Simulation summary

Within LAK on r2SCAN geometries, an O atom (bonded to 3 In and 1 Zn; 3.14 Å from the defect) at an O vacancy (charge +2; the missing O was bonded to 2 In and 1 Ga; nearest metals Ga at 2.4 Å, In at 2.6 Å, Ga at 3.2 Å, In at 3.3 Å and Zn at 3.4 Å) in non-crystalline In–Ga–Zn oxide with [In]:[Ga]:[Zn] = 3:1:2 (remark: such values missed their lab check; a learned potential made the glass; the sign means little, as η is near 1) is found to have a nuclear quadrupole coupling constant C_Q of ¹⁷O of 2.68 MHz.